DD-r²SCANH predicts that SbGaF6 in R-3 has a calculated smallest valence-to-conduction band gap at the same k-point of 7.309 eV. HSE predicts that LiLa2AuO2Se2 in P-4m2 has a calculated smallest valence-to-conduction band gap at the same k-point of 2.163 eV and a harmonic mean of the directional hole effective masses of 0.541 m₀.